| Crystal | Space group | Case | Theory | Remark | Result |
|---|---|---|---|---|---|
| SrZn | - | slab model of the (001) surface, about 12 Å thick, with Si for the outermost Zn | r2SCAN meta-GGA | doubtful: the cells may differ in a second way, such as a distortion that only some of them made, so their differences needn't come from the stated change | near-Fermi-level density of states (DOS, window half-width ≈ 0.2 eV) 0.741 states/eV per atom |
| Y4AgAl3 | P4/mmm | (110) surface plane, 10.0 Å film | r2SCAN meta-GGA | - | near-Fermi-level density of states (DOS, window half-width ≈ 0.2 eV) 0.630 states/eV per atom |
| Cs2PdAuO4 | Amm2 | (010) surface, 10.4 Å film | HSE06 hybrid DFT | - | near-Fermi-level density of states (DOS, window half-width ≈ 0.2 eV) 0.298 states/eV per atom |
| Ag2Cu4Al | R3m | (11-20) surface plane, 6.8 Å film | r2SCAN meta-GGA | doubtful | near-Fermi-level density of states (DOS, window half-width ≈ 0.2 eV) 0.185 states/eV per atom |
| Cr4AuGaC2 | P-6m2 | - | DFT (PBEsol) | - | near-Fermi-level density of states (DOS, window half-width ≈ 0.2 eV) 1.040 states/eV per atom; Hill-averaged shear modulus GH 94.78 GPa; E_Hill 247.4 GPa; elastic tensor component C11 350.6 GPa; elastic tensor component C12 120.0 GPa; elastic tensor component C13 154.0 GPa |
| LiVSi2O6 clinopyroxene | C2/c | (001) surface plane, 9.9 Å film | DFT (PBEsol) | - | near-Fermi-level density of states (DOS, window half-width ≈ 0.2 eV) 0.280 states/eV per atom; DOS spin polarization near EF 100 %; max. atomic spin moment ms 1.724 μB |
| CaNi2P4 | Fddd | (100) surface plane, 6.4 Å film | r²SCAN+rVV10 | - | near-Fermi-level density of states (DOS, window half-width ≈ 0.2 eV) 0.481 states/eV per atom |
| Mn5Co | Cmmm | (100) surface plane, 7.0 Å film | DFT (PBEsol) | doubtful | near-Fermi-level density of states (DOS, window half-width ≈ 0.2 eV) 1.377 states/eV per atom; DOS spin polarization near EF -11.68 %; max. atomic spin moment ms 3.113 μB |